DFT results

[HSE06 hybrid DFT] tetragonal NpS2 [P4/nmm], antimony-for-sulfur substitution (SbS) (5-fold site), doped with 12.5% antimony: cell spin magnetic moment = 12.86 Bohr magnetons, maximum spin magnetic moment on a single atom = 3.072 Bohr magnetons
[r2SCAN meta-GGA] ErAgW2O8 [C2/m], Mo substituting for W (4-fold site), 1 in 4: cell spin magnetic moment = 6 Bohr magnetons, maximum spin magnetic moment on a single atom = 2.929 Bohr magnetons
[PBE0-1/3] α-TcCl3, iron-for-technetium substitution (FeTc), substituted fraction x = 1/6 (remark: doubtful): cell spin magnetic moment = 1 Bohr magnetons
[PBEsol+D3(BJ)] InS, tin-for-indium substitution (SnIn) in a sheet, substituted fraction x = 1/18 (remark: doubtful): cell spin magnetic moment = 0.500 Bohr magnetons, maximum spin magnetic moment on a single atom = 0.100 Bohr magnetons
[rSCAN] trigonal Ba3TiFe2O9 [P-3m1], gallium-for-iron substitution (GaFe) (site 3 of 3), substituted fraction x = 1/4: cell spin magnetic moment = 11 Bohr magnetons, maximum spin magnetic moment on a single atom = 4.098 Bohr magnetons
[DFT (PBEsol)] monoclinic Na2ScCrSe4 [P2/m], neutral sodium vacancy (VNa) (site 1 of 2), supercell of 32 atoms (remark: doubtful: the moment doesn't fit the electron count, so bands are partly filled on this k-mesh): cell spin magnetic moment = 11.29 Bohr magnetons, maximum spin magnetic moment on a single atom = 2.890 Bohr magnetons
[r2SCAN meta-GGA] tetragonal Cu2ZnGeTe4 [I-42m], cobalt-for-zinc substitution (CoZn), substituted fraction x = 1/4 (remark: doubtful: the moment doesn't fit the electron count, so bands are partly filled on this k-mesh): cell spin magnetic moment = 2.853 Bohr magnetons, maximum spin magnetic moment on a single atom = 2.211 Bohr magnetons
[DFT-LDA] trirutile Ta2VO6, magnesium-for-tantalum substitution (Mg_Ta), substituted fraction x = 1/8 (remark: not the ground state): cell spin magnetic moment = 9 Bohr magnetons, maximum spin magnetic moment on a single atom = 1.903 Bohr magnetons